Computed values

rev-vdW-DF2 run on adsorbed AlH2I on the Al/Cu-terminated (001) facet of the η2 phase of CuAl (lattice parameters a > c > b) finished: shortest bond from adsorbate Al to surface Cu = 2.58 Å, shortest bond from adsorbate Al to surface Al = 2.70 Å, shortest bond from adsorbate H to surface Al = 1.72 Å, longest Al-H bond length within the adsorbate = 1.76 Å, Al-I bond length within the adsorbate = 2.52 Å
rev-vdW-DF2 run on AlH(CH3) adsorbed on Al-terminated θ-CuAl2(001) precovered with 1.1 iPr-amd per nm², 1.83 nm² cell, iPr-amd: N,N'-diisopropylacetamidinate finished: shortest bond from adsorbate Al to surface Cu = 2.46 Å, shortest bond from adsorbate Al to surface Al = 2.68 Å, shortest bond from adsorbate H to surface Al = 1.76 Å, Al-C bond length within the adsorbate = 1.99 Å, C-H bond length within the adsorbate = 1.10 Å, Al-H bond length within the adsorbate = 1.76 Å